CoTiSn (P63/mmc, No. 194), (10-10) in-plane biaxial strain of +1.5% by GGA-PBE => density of states within about 0.2 eV of the Fermi level 0.945 states/eV per atom, energy relative to the unstrained cell 3.485 meV/atom, mean in-plane stress, positive in tension 2.492 GPa